The band of the Si-O stretch of OH bonded to Si (mixed with the motion of the slab's own bonds; one mode per cell) at the reacting site after the step O-HfBr3* + H2S → O-HfBr2(SH)* + HBr (earlier: HfBr4 binds at O-H and loses Br as HBr) on α-cristobalite SiO2(101) with 4.9 single silanols per nm² (1.6 nm² cell) was studied in HSE06-D3(BJ) (remark: the product may have lower forms), where its mean length of the stretching bonds equals 1.610 Å.